DFT results

N_O near the a-Al₂O₃/a-InGa₃Zn₂O₈ interface, 4-coordinated site (all Al) in amorphous Al₂O₃, 5.2 Å away from interface 1 by HISS (remark: one site in one model; not converged with the cell's size; the same calculation in HSE06 missed its lab check) → ε(+1/0) − E_VBM, a-InGa₃Zn₂O₈ 2.31 eV